Calculated properties

Calculations on Si-O bond cleavage in the Si(OH)3-OCH3 cluster model of deposited SiO2 by H3PO4 in aqueous solution (extra explicit waters: 3, etchant: 1 M, mechanism: associative) with r2SCAN-D4/SMD//B3LYP-D4 (remark: this method missed its lab check; in ωB97M-V/SMD it lies below a neighboring minimum, so is no barrier from that side) yield a free energy of the Si–O bond-forming transition state TS1 relative to the isolated reactants at 25 °C of 43.5 kJ/mol and a Gibbs free energy of TS3 (Si-O bond cleavage) relative to the separated reactants at 25 °C of 42.4 kJ/mol.
Calculations on gaseous TiCl4(SMe2) (name: tetrachloro(dimethyl sulfide)titanium) with G0W0@ωB97X-D3(BJ)//ωB97X-D3(BJ) (remark: not checked against measurements) yield a binding energy of occupied level 1 counted down from the HOMO, degenerate levels counted once of 10.0 eV, a binding energy of occupied level 2 counted down from the HOMO, degenerate levels counted once of 11.0 eV, a binding energy of occupied level 3 counted down from the HOMO, degenerate levels counted once of 11.4 eV, a binding energy of occupied level 4 counted down from the HOMO, degenerate levels counted once of 12.3 eV, a binding energy of occupied level 5 counted down from the HOMO, degenerate levels counted once of 12.5 eV and a binding energy of occupied level 6 counted down from the HOMO, degenerate levels counted once of 12.8 eV.
With r2SCAN+rVV10//rev-vdW-DF2, we obtain for gaseous ZnBr2 in the saturated vapor over solid ZnBr2 (space group I41/acd framework structure, 16 formula units per primitive unit cell) (remark: the same calculation in rev-vdW-DF2 missed its lab check on differences between like compounds; melting and decomposition are ignored) an amount fraction at the temperature at which the equilibrium vapour pressure is 1 Torr of 0.98.
With r2SCAN+rVV10, we obtain for a cluster of 3 Sb atoms on Ru(0001) precovered with 0.25 ML of O at hcp sites in a (2×2) pattern (energetically best mounded or standing shape) (remark: the slab's magnetism may be an artefact) a shortest Sb-Sb bond length in the cluster of 2.74 angstrom, a shortest distance to a surface Ru atom of 2.58 angstrom, a Q_Bader of the cluster of 0.57 e, a net spin magnetization of the cluster by Hirshfeld partitioning of 0.0 μB and a cluster–substrate binding energy excluding the relaxation of the detached cluster (positive = bound) of 4.94 eV.
Calculations on the gas-phase dissociative electron attachment e⁻ + SiF3(iPr-amd) → SiF3⁻ + iPr-amd (iPr-amd: N,N'-diisopropylacetamidinato) with B2GP-PLYP-D3(BJ)//ωB97X-D3(BJ) (remark: not checked against measurements) yield a 0 K thermochemical limit for the reaction of 2.53 eV.
Calculations on a surface W atom (bonded to H and 10 W, and to C of the adsorbate; level with the adsorbate-free surface's top heavy atom; one of 2 alike) beside the adsorbed product of the step Et* → CH2=CH2* + H* (earlier: Et is adsorbed alone) on clean W(110) (θ = 0.88 nm⁻²) with PBEsol ΔSCF on r2SCAN+rVV10 geometries (remark: its lab check passed, but had no case like this; the product may have lower forms) yield a W 4f7/2 binding energy (referenced to the Fermi level, calibrated to one measured line) of 31.22 eV and a W 4f7/2 chemical shift referenced to the substrate's own W 4f7/2 line of -0.17 eV.
With DD-PBE0 on HSE06 geometries, we obtain for a complex of carbon replacing oxygen and calcium replacing hafnium in monoclinic HfO2 (charge 0, spin 1, on the O site with 3 Hf at a mean 2.08 Å, about C1 symmetry, nucleus: O with 3 Hf at 2.13 to 2.19 Å and 1 Ca at 2.36 Å, 2.79 Å from the atom with the most spin) an isotropic ¹⁷O hyperfine constant A_iso of -6.75 MHz, an anisotropic part b of the ¹⁷O hyperfine interaction (A∥ = a_iso + 2b) of -2.03 MHz, a C_Q(¹⁷O) of 1.38 MHz and a N↑ − N↓ in the atom's Voronoi cell of 0.033 electrons.
With r2SCAN+rVV10, we obtain for a Sn atom (in C6H18N3Sn; bonded to 3 N) of reacted Sn(NMe2)4 (split into C6H18N3Sn (on Ge) and C2H6N (on Ge)) on bare Ge(100) slab with p(2×2) dimer buckling (θ = 0.78 nm⁻²) (remark: other products may be lower) a smallest bond length d(Sn–N) of 2.07 angstrom, a longest Sn–N bond of 2.41 angstrom and a perpendicular height above the outermost heavy atom of the adsorbate-free substrate of 2.3 angstrom.
With r2SCAN ΔSCF on r2SCAN+rVV10 geometries, we obtain for an N atom (bonded to H, C and Si, and to Si of the surface; donating an H bond to N; N-C 1.56 Å, N-Si 1.93 Å, N-surface Si 1.86 Å) of intact adsorbed SiH2(NHtBu)2 on bare β-Si3N4(0001) (coverage 0.67 per nm²) (remark: its lab check passed, but had no case like this; the surface is metastable, as it has a lower form; partly dissociated, with a bond stretched by over 18%; at best metastable, as a reacted form is lower) a binding energy E_b of the nitrogen 1s level with respect to the vacuum level of the surface without adsorbates (calibrated to one measured line) of 404.72 eV, a N 1s chemical shift referenced to the substrate's own N 1s line of 2.08 eV, an initial-state part of BE(N 1s) − BE(substrate N 1s) of 1.85 eV and a N 1s core-level shift from the substrate line (final-state part only) of 0.23 eV.
With transition-state theory on PBEsol, we obtain for a single Mn adatom at a B step (with a triangular microfacet) of Rh(111) (remark: the same calculation in r2SCAN+rVV10 missed its lab check on barriers) a k_terrace per path for hopping (T = 25 °C) of 9.6e+09 s⁻¹, a k_terrace per path for hopping (T = 100 °C) of 2.8e+10 s⁻¹ and a k_terrace per path for hopping (T = 250 °C) of 9.8e+10 s⁻¹.
Calculations on solid Ru(C15H19)2 (C15H19 has SMILES CC(C)c1c[c-](C(C)C)c2ccccc12) (molecular solid in P21/c, primitive cell of 4 formula units, assumed to pack like the corresponding iron compound) with rev-vdW-DF2 yield a D_calc of 1.393 g/cm3 and a lattice parameter (unique axis) of 9.876 angstrom.
Calculations on SiH(NMe2)3 adsorbed on fluorinated rutile TiO2(110), with 5.2 terminal F and 5.2 bridging F per nm² (non-dissociative adsorption, θ = 0.87 nm⁻²) with rev-vdW-DF2//r2SCAN+rVV10 (remark: not checked against measurements; its spin isn't that in which it was relaxed; the gap nearly closes, so it's sensitive to the cell and method; depends on the slab's thickness; the surface is metastable, as it has a lower form; at best metastable, as a reacted form is lower in r2SCAN+rVV10) yield an electronic adsorption energy ΔE_ads, exothermic negative of -1.12 eV.